DFT results

BaAg2SiTe3Se (space group P1) by r2SCAN with spin–orbit coupling -> r2SCAN+SOC band gap 0.22 eV
C7H7N3 (space group Pca2_1) by r2SCAN with spin–orbit coupling -> r2SCAN+SOC band gap 2.58 eV
TlSrSbI6 (space group P312) by r2SCAN with spin–orbit coupling -> r2SCAN+SOC band gap 1.66 eV
HgHfS2 (space group P3m1) by r2SCAN with spin–orbit coupling -> r2SCAN+SOC band gap 0.21 eV
IrF3 (space group R-3c) by r2SCAN with spin–orbit coupling -> r2SCAN+SOC band gap 1.58 eV
Ba3P4O13 (space group P1) by r2SCAN with spin–orbit coupling -> r2SCAN+SOC band gap 6.03 eV
(VO)2(SeO3)3 (space group P21/c) by r2SCAN with spin–orbit coupling -> r2SCAN+SOC band gap 2.20 eV
AcRh(BO3)2 (space group R-3) by r2SCAN with spin–orbit coupling -> r2SCAN+SOC band gap 2.20 eV
K2Bi(IO3)5 (space group Aem2) by r2SCAN with spin–orbit coupling -> r2SCAN+SOC band gap 3.11 eV
C12H16N6Zn (space group Fddd) by r2SCAN with spin–orbit coupling -> r2SCAN+SOC band gap 3.26 eV
Cd(SH)Br (space group P6_3mc) by r2SCAN with spin–orbit coupling -> r2SCAN+SOC band gap 3.05 eV
Ta3I7 (space group Cmce) by r2SCAN with spin–orbit coupling -> r2SCAN+SOC band gap 0.90 eV
Hf2WO4(PO4)2 (space group Pbcn) by r2SCAN with spin–orbit coupling -> r2SCAN+SOC band gap 4.31 eV
CaAlNbO5 (space group C2/c) by r2SCAN with spin–orbit coupling -> r2SCAN+SOC band gap 3.74 eV
Cs2PdClF3 (space group Amm2) by r2SCAN with spin–orbit coupling -> r2SCAN+SOC band gap 2.15 eV
MgSiS3 (space group P2_1/m) by r2SCAN with spin–orbit coupling -> r2SCAN+SOC band gap 2.42 eV